Calculated properties

| Compound | Space group | Theory | Remark | Alloy formation enthalpy from the C2/m parent compounds Ca5P8 and Ca5As8 [meV per atom] |
|---|---|---|---|---|
| Ca5AsP7 | Cm, monoclinic | HSE | doubtful: it includes the strain energy of another functional's geometry | -1.503 |
| Ca5As5P3 | Cm, monoclinic | rev-vdW-DF2 | doubtful: it includes the strain energy of another functional's geometry | -8.376 |